Simulation summary

According to DFT (PBEsol), MnFe$_4$PtNi$_4$ (P4mm) has a magnetic moment of 1.47 μB per atom.
At the r2SCAN meta-GGA level, a neutral In-on-Ga antisite (site 1 of 4) in MgIn2Ga9 (P4/mmm) (24-atom cell) (remark: doubtful: it relaxed to a cell whose proportions differ from the given one's by over 8%) shows a density of states within about 0.4 eV of the Fermi energy of 0.388 states/eV per atom.
According to DFT (PBEsol), F replacing O (next to 1 Rh) in Ba$_3$CaRh$_2$O$_9$ (P$\bar{3}$m1) (on 1 of 18 sublattice sites) has a substitutional energy of -1.90 eV.
At the r2SCAN meta-GGA level, Mg$_3$HfTi$_2$N$_6$ (C2/m) shows an average distance from Ti to its 6 nearest neighbors of 2.104 Å.
According to MS1, the (110) surface plane of CsCl-type uranium arsenide (14.6 Å thick layer) has a magnetic moment of 1.43 μB per atom.
At the r2SCAN+SOC level, the (11$\bar{2}$0) surface plane of NaZrS$_2$ (R$\bar{3}$m) (9.1 Å thick layer) shows a work function of 3.11 eV.
At the DFT (PBEsol) level, a neutral Sn vacancy defect (5-fold site) in Sr$_3$Pd$_4$Sn$_7$ (P$\bar{1}$) (28 atoms per supercell) shows a density of states within about 0.4 eV of the Fermi energy of 0.454 states/eV per atom.
At the rVV10 level, Sb substituting for Se (site 4 of 4) in SnPtSe4 (P-3m1) (1 in 24) shows a density of states within about 0.4 eV of the Fermi energy of 0.297 states/eV per atom.
At the r2SCAN meta-GGA level, Te replacing S (site 4 of 4) in MgPb$_6$S$_7$ (P$\bar{1}$) (on 1 of 14 sublattice sites) shows an a-axis length of 5.935 Å, a unit-cell edge length b of 7.270 Å, a lattice parameter c of 9.396 Å, a mean dopant–neighbour distance over the 6 closest atoms of 3.095 Å and a change in cell volume per atom of 2.319 %.
At the DFT-LDA level, neutral interstitial O in Na$_2$AgCl$_3$ (I4/mmm) (30 atoms per supercell) shows a theoretical largest energy gap near the Fermi level of 1.958 eV and a theoretical gap between the highest occupied and lowest unoccupied levels of 1.958 eV.
At the DFT (PBEsol) level, Na replacing Rb in Rb$_2$MnSe$_2$ (Ibam) (on 1 of 12 sublattice sites) (remark: not the ground state) shows a net μ$_{spin}$ per cell of 30 μ_B and a largest atomic spin magnetic moment of 4.231 μ_B.
At the r2SCAN+D3(BJ)-ATM level, the (010) surface of Ca2VO4 (Pbam) (9.2 Å film) shows a magnetic moment of 0.14 μB per atom.